Mo(N(CH3)2)4 adsorbed on Mo(110) precovered with 9.1 NH per nm², 1.75 nm² cell | rev-vdW-DF2 (remark: the layer rearranges into a higher form than its reference, and a lower one may exist) | shortest bond from adsorbate Mo to surface Mo: 2.77 Å | shortest bond from adsorbate N to surface Mo: 2.23 Å | longest Mo-N bond length within the adsorbate: 2.11 Å | longest C-N bond length within the adsorbate: 1.48 Å
hexagonal gallium mononitride, Mn$_{\mathrm{i}}$, in the growth that favours it most, with chemical potentials relative to the elements of -0.39 eV for Mn | r2SCAN with HSE06 band edges (remark: a lower state may be missing; not checked against measurements) | formation energy with Fermi level at valence band top (charge +2): 1.02 eV | formation energy with Fermi level at valence band top (charge +1): 3.43 eV | formation energy with Fermi level at valence band top (charge 0): 6.50 eV | formation energy with Fermi level in mid gap: 4.23 eV
amorphous SiO2 with 4.1 F per nm², reacted BCl3 (split into BCl2 (on O) and Cl (on Si)), coverage 0.69 per nm² | r2SCAN on r2SCAN+rVV10 geometries (remark: one small patch, and a learned potential made the glass; the surface is metastable, as it has a lower form; other products may be lower) | shift of the vacuum level by the adsorbate (relative to the adsorbate-free surface): -0.06 eV
gaseous TeS⁺, doublet, cation of: tellurium monosulfide | ωB97X-D3(BJ) | Hirshfeld charge on the Te atom: 0.76 e | Hirshfeld charge on the S atom: 0.24 e | Hirshfeld spin population on the Te atom: 0.61 | Hirshfeld spin population on the S atom: 0.39